Task: estimate the PBEsol on HSE06 geometries result for the B$_{\mathrm{C}}$-Si$_{\mathrm{C}}$ associate in 4H-silicon carbide (P6$_{3}$mc) (4H polytype, charge 0, spin 1/2, on the quasi-cubic site of C and the quasi-cubic site of C, about C1 symmetry, nucleus: Si with 4 Si at 2.16 to 2.20 Å, part of the defect, 2.95 Å from the atom with the most spin) (remark: the isotropic part lacks core polarization).
Answer: ²⁹Si Fermi contact term -37.9 MHz and ²⁹Si dipolar hyperfine coupling T (A∥ = a$_{iso}$ + 2T) -27.0 MHz

Q: What does harmonic transition-state theory on rev-vdW-DF2 give for the elementary step Si$_{2}$H$_{6}$* → SiH$_{3}$SiH$_{2}$* + H* on the F-precovered (5.1 per nm²) Si-terminated PtSi(011) surface, axes b < a < c (cell cross-section 1.58 nm^2) (remark: this method missed its lab check on clean surfaces' barriers)?
A: The log10 of the site-normalized backward rate constant in s⁻¹ at unit coverages, 300 °C is 10.5.

Q: What does G0W0@ωB97X-D3(BJ)//ωB97X-D3(BJ) give for gaseous AlF2Cl (name: chlorodifluoroaluminium) (remark: not checked against measurements)?
A: The IE of occupied level 2, numbered from the top with degenerate levels merged is 13.1 eV, the IE of occupied level 3, numbered from the top with degenerate levels merged is 14.6 eV, the IE of occupied level 4, numbered from the top with degenerate levels merged is 15.6 eV, the IE of occupied level 5, numbered from the top with degenerate levels merged is 16.2 eV, the IE of occupied level 6, numbered from the top with degenerate levels merged is 16.9 eV and the IE of occupied level 7, numbered from the top with degenerate levels merged is 17.9 eV.

Task: estimate the r2SCAN+rVV10 result for Zr adatom at a close-packed Ta(110) step (remark: the slab's magnetism may be an artefact).
Answer: step attachment energy at the ascending step edge, relative to the terrace (negative if bound to the step) -1.236 eV

Q: What does binary-encounter-Bethe (BEB) theory on G0W0 levels//ωB97X-D3(BJ) give for gaseous Ta(OH)3 (name: trihydroxotantalum) (remark: not checked against measurements)?
A: The electron-impact total ionization cross section (TICS) at 8 eV is 0.991 Å², the electron-impact total ionization cross section (TICS) at 10 eV is 1.86 Å², the electron-impact total ionization cross section (TICS) at 12 eV is 2.54 Å², the electron-impact total ionization cross section (TICS) at 15 eV is 3.99 Å², the electron-impact total ionization cross section (TICS) at 20 eV is 6.34 Å² and the electron-impact total ionization cross section (TICS) at 30 eV is 9.43 Å².

Q: What does r2SCAN molecular dynamics give for the recoil ejection of Al from the surface of AlN (10$\bar{1}$0) bearing one F on every topmost Al atom and one H on every topmost N atom (Al sitting 2.45 Å below the top atom, 4-fold coordinated to substrate N, one run after a 23.61 eV kick straight out along the normal, lateral cell area 0.93 nm², 0 K)?
A: The force pulling the Al atom back toward the surface at 91.17 fs is 0.36 eV/Å.

Q: What does HSE06 on r2SCAN geometries give for a Zn atom (bonded to 4 O; 3.23 Å from the defect) at interstitial H (charge -1; as a hydroxyl; nearest metals Zn at 2.6 Å, Zn at 2.7 Å, Ga at 2.7 Å, In at 2.8 Å and Ga at 2.9 Å) in amorphous indium gallium zinc oxide with an atomic ratio of In:Ga:Zn = 1:3:2 (remark: such values missed their lab check; a learned potential made the glass; metals trap two of the electrons, and in HSE06 such forms are almost never as stable as charge +1)?
A: The electric quadrupole interaction constant C_Q(⁶⁷Zn) is 13.7 MHz.

Q: What does r²SCAN give for the 108 O atoms in amorphous In-Ga oxide (In:Ga = 1:2) (defect-free, quenched sample 4) (remark: such values missed their lab check; a learned potential made the glass)?
A: The average absolute nuclear quadrupole coupling constant C_Q of ¹⁷O across all sites is 4.50 MHz, the mean absolute ¹⁷O quadrupolar coupling constant C_Q over the 79 sites coordinated by 3 metal atoms is 5.15 MHz and the mean absolute ¹⁷O quadrupolar coupling constant C_Q over the 27 sites coordinated by 4 metal atoms is 2.51 MHz.

Task: estimate the r²SCAN result for migration of the complex of substitutional Ru and a vacancy on Al sites along the Σ3 (112) symmetric tilt grain boundary about [1$\bar{1}$0] in CsCl-structured RhAl (remark: not checked against measurements; the defect's lowest form includes an antisite, and might come apart; not relaxed in its magnetic state).
Answer: defect segregation energy with respect to bulk RhAl (negative = bound) -0.97 eV

Task: estimate the harmonic transition-state theory on r2SCAN+rVV10//rev-vdW-DF2 result for H$_{2}$O* dissociation to OH* + H* at the (100) surface of iridium (remark: the same calculation in rev-vdW-DF2 missed its lab check on barriers).
Answer: lg(k$_{fwd}$/s⁻¹) at 200 °C 5.3, lg(k$_{fwd}$/s⁻¹) at 300 °C 6.5, lg(k$_{fwd}$/s⁻¹) at 400 °C 7.2, log10 of the site-normalized backward rate constant in s⁻¹ at unit coverages, 300 °C 2.1 and log10 of the reaction probability per incident gas molecule at 300 °C -2.5

Q: What does r2SCAN+rVV10 on r2SCAN geometries give for one impact of a neutral 50 eV Ar atom on bare (100)-oriented TiN surface (incident at 55° from the normal, on a line that passes 1.89 Å from N at the top and 1.72 Å from Ti 0.2 Å below the top, slab at 0 K, at the moment of the greatest force on the projectile) (remark: not checked against measurements; one trajectory, not a mean)?
A: The potential energy relative to the slab at rest and the projectile at infinity is 15.22 eV.

Task: estimate the ωB97M-V/C-PCM//B3LYP-D4 result for the Si etch reaction in which HF(aq) and H$_{3}$O⁺(aq) cleave the Si-Si bond of the model cluster SiH(SiH$_{3}$)(OH)-SiH$_{3}$ (3 extra explicit H2O, [preassociated etchant] = 1 M, associative mechanism) (remark: this method missed its lab check; in ωB97M-V/SMD it lies below a neighboring minimum, so is no barrier from that side).
Answer: TS2 free energy referenced to the free reactants (H-transfer step, T = 25 °C) 69.9 kJ/mol

Task: estimate the LAK on r2SCAN geometries result for an O atom (bonded to 2 In and 2 Ga; 3.62 Å from the defect) at interstitial H (charge -1; as a hydroxyl; nearest metals In at 2.4 Å, Ga at 2.4 Å, In at 2.6 Å, In at 2.6 Å and In at 3.1 Å) in indium gallium oxide (amorphous, 2 In per 1 Ga) (remark: such values missed their lab check; a learned potential made the glass; metals trap two of the electrons, and in HSE06 such forms are almost never as stable as charge +1; includes a lasting rearrangement of the glass).
Answer: ¹⁷O NMR quadrupolar coupling parameter C_Q 3.02 MHz

Task: estimate the PBEsol on r2SCAN geometries result for a Be$_{\mathrm{W}}$ center in tungsten carbide (P$\bar{6}$m2) (chemical-potential range limited by precipitation of the pure elements or by vacancies forming spontaneously, without other compounds as competing phases) (remark: not checked against measurements; may not be converged with the cell's size).
Answer: solution energy of Be under W-rich conditions, relative to bulk Be 4.69 eV and solution energy of Be under C-rich conditions, relative to bulk Be 4.20 eV

Task: estimate the HSE result for an added F atom (bonded to 1 Si at 1.57 Å; 2.8 Å into the amorphous SiO2 from the interface) at an O vacancy with added 2 F (charge 0; 5.3 Å into the amorphous SiO2 from the interface) in a stack of amorphous InGaZnO$_{4}$ with an amorphous SiO$_{2}$ overlayer (model #2) (remark: one small model of the interface).
Answer: ground-state F partial charge from intrinsic atomic orbitals -0.54 e

Q: What does LAK on r2SCAN geometries give for an O atom (bonded to 1 Ga and 3 Zn; 3.49 Å from the defect) at interstitial H (charge +1; as a hydroxyl; nearest metals Zn at 2.4 Å, Ga at 2.7 Å, Zn at 2.8 Å, Ga at 2.8 Å and Zn at 2.9 Å) in low-density a-InGaZnO$_{4}$ (ρ = 5.53 g/cm³) (remark: such values missed their lab check; a learned potential made the glass)?
A: The ¹⁷O NMR quadrupolar coupling parameter C_Q is 2.66 MHz.

Q: What does r²SCAN give for a Ga atom (with a share of the trapped electrons; neighbours O at 1.86, 1.86 and 1.91 Å; nearest metal Ga at 2.40 Å; 1.43 Å from the defect) at an O vacancy (charge 0; the missing O was bonded to 3 Ga; nearest metals Ga at 1.4 Å, Ga at 1.6 Å, Ga at 2.6 Å, Ga at 3.3 Å and Ga at 3.3 Å) in gallium zinc oxide (amorphous, 5 Ga per 1 Zn) (remark: such values missed their lab check; a learned potential made the glass; includes a lasting rearrangement of the glass)?
A: The NQCC C_Q for Ga-71 is -25.3 MHz and the asymmetry η$_{Q}$ of the quadrupole coupling tensor is 0.75.

Task: estimate the result of a mean-field microkinetic model on RPBE//rev-vdW-DF2 (worse than guessing on published processes) for thermal ALD of TiSi2 on Si-terminated C49-TiSi2(021) (axes a < c < b) from Ti(CH3CH(CH3)O)4, then SiH3N(CH3)2 (doses: 10 Pa for 2 s then 100 Pa for 10 s, with 5 s purges) (remark: this model missed its lab check; growth from the precursor alone may be false; the model has no sink for the precursor's carbon, so any that stays limits growth; no growth of TiSi2; that may be false, as this functional puts deposition too far uphill).
Answer: net growth per cycle (GPC) of Si at 400 °C 0.024 atoms/nm² and net growth per cycle (GPC) of Ti at 400 °C 0.00 atoms/nm²

Task: estimate the PBEsol on HSE06 geometries result for an O vacancy (charge +2; 4.0 Å into the amorphous In3GaZn2O8 from the interface; nearest its centre are O at 0.2 Å, In at 2.1 Å and In at 2.1 Å) in a stack of a-HfO$_{2}$/a-In$_{3}$GaZn$_{2}$O$_{8}$ stack (remark: atoms' shifts narrowly missed their lab check; one small model of the interface; atoms move off their sites; the defect has rebonded away from its first site).
Answer: defect-induced initial-state O 1s core-level shift for one atom 0.2 Å from the defect center 1.34 eV, defect-induced ΔE$_{B}$(In 3d) (initial state, one atom 2.1 Å from the defect center, lower of 2 distinct values there) 0.37 eV, defect-induced In 3d core-level binding energy shift (initial-state approximation, single atom at 2.1 Å from the defect centre, higher-valued of 2 groups there) 0.47 eV, defect-induced initial-state Zn 2p core-level shift for one atom 2.1 Å from the defect center 0.82 eV, defect-induced initial-state In 3d core-level shift for one atom 2.2 Å from the defect center 0.43 eV and defect-induced initial-state O 1s core-level shift for one atom 2.7 Å from the defect center 0.47 eV

Q: What does r2SCAN+rVV10 give for the band of the Al-O stretch of OH bonded to two Al and Hf (one mode per cell) at the reacting site before the step O-H* + O-Hf(OH)3* → (O)2Hf(OH)2* + H2O (earlier: HfCl4 binds at O-H and loses Cl as HCl, then H2O replaces the grafted group's Cl with OH, releasing HCl (three times)) on hydroxylated α-Al2O3(0001), with 15.3 bridging OH per nm² (1.4 nm² cell) (remark: not checked against measurements; less sure, as it couples to atoms that were held)?
A: The integrated IR absorption intensity per cell, polarised along the surface normal is 2.6 km/mol.

Q: What does r²SCAN give for an O atom (bonded to 2 In and 1 Ga at 1.89 to 2.13 Å) in indium gallium oxide (amorphous, 1 In per 1 Ga) (melt-quench model no. 8, without defects) (remark: such values missed their lab check; a learned potential made the glass)?
A: The ¹⁷O NMR quadrupolar coupling parameter C_Q is 3.23 MHz and the asymmetry η$_{Q}$ of the quadrupole coupling tensor is 0.56.

Q: What does rev-vdW-DF2 give for SiH4 adsorbed on Si-terminated tetragonal MoSi2(112) precovered with 9.7 CO per nm² (1.24 nm² cell) (remark: the surface itself rearranges; an adsorbed state may be short-lived; the layer has a lower arrangement that the search missed; may include a further rebuilding of the surface)?
A: The longest Si-H bond length in the adsorbate is 1.51 Å.

Q: What does DD-r2SCAN give for a Ti$_{\mathrm{Hf}}$ center in zircon-type hafnium silicate (overall spin moment 0 μB when the defect charge is 0, 1 μB when it is -1)?
A: The (0/−) acceptor level above the valence band is 4.20 eV and the (0/−) acceptor level below the conduction band is 4.38 eV.

Task: estimate the r2SCAN molecular dynamics result for the N PKA in silicon nitride (β-Si3N4 structure, on a threefold axis, bonded to 3 Si, 182-atom cell at 0 K) (remark: not checked against measurements; the damage lies in a narrow window, as a stronger kick left none).
Answer: minimum threshold displacement energy E$_{d}$,min for any permanent damage, over 12 sampled recoil directions 13.7 eV